Calculated properties

PBE predicts that SrBaRhO4 (I4mm) (remark: doubtful: it includes the strain energy of another functional's geometry) has a formation energy of -1.90 eV per atom.
PBE gives TlSrWNbO6 (F-43m) a formation energy of -2.27 eV per atom.
PBEsol gives Sn3Si5 (Cm) a formation energy of 0.18 eV per atom.
PET-MAD-S 1.6 (machine-learned potential) predicts that Y2In3N5 (Immm) has a formation energy of -0.76 eV per atom.
PBE gives AgBi2 (R-3m) a formation energy of 0.13 eV per atom.
MS2 gives Pb2ZrRuO6 (C2/m) (remark: doubtful: it includes the strain energy of another functional's geometry) a formation energy of -1.89 eV per atom.
PBE predicts that LiRhCuBi (F-43m) has a formation energy of -0.07 eV per atom.
PET-MAD-S 1.6 (machine-learned potential) gives ferruccite (sodium fluoroborate) a formation energy of -3.20 eV per atom. As measured, NaBF4 (Cmcm) has a formation enthalpy of -1843.5 kJ/mol (298 K).
PBE predicts that Mg2SnCdS4 (P4/mmm) (remark: doubtful: it includes the strain energy of another functional's geometry) has a formation energy of -0.87 eV per atom.
PET-MAD-S 1.6 (machine-learned potential) gives a free-standing 2D crystal of BiScSeTe2 a formation energy of -0.93 eV per atom.
LDA predicts that Ga2PBr (P3m1) has a formation energy of -0.27 eV per atom.
PBE+D3(BJ) predicts that VReS3Te (P3m1) has a formation energy of -0.50 eV per atom.